formula & method & As-Cl distance (centre to ligand) [Å] & As-O distance (centre to ligand) [Å] & intrinsic atomic orbital charge on the central As [e] & Bader charge on the central As [e] \\
\hline
gaseous AsCl2(OMe) & PBE0-D3(BJ) & 2.192 & 1.743 & 0.98 & 1.55 \\